When orthorhombic Fe1 O5 Sc1 Sr2 (space group Cmc2₁) is calculated with r2SCAN+U, the root-mean-square displacement of Sr along one axis at 0 K is 0.039 angstrom, the root-mean-square displacement of Fe along one axis at 0 K is 0.039 angstrom, the root-mean-square displacement of Sc along one axis at 0 K is 0.041 angstrom and the root-mean-square displacement of O along one axis at 0 K is 0.057 angstrom.